{"formula": "rhombohedral europium(II) carbonate (EuCO3)", "sg": "R3m", "xc": "HSE06", "Eg (HSE06) [eV]": 2.98}
{"formula": "alpha-lithium gallate", "xc": "r2SCAN", "D_calc [g/cm3]": 5.13, "energy relative to competing phases [meV per atom]": 38, "cohesive energy [eV/atom]": 4.70, "lab value": "LiGaO2 (orthorhombic, Pna21): density = 4.17 g/cm³ (single crystal)"}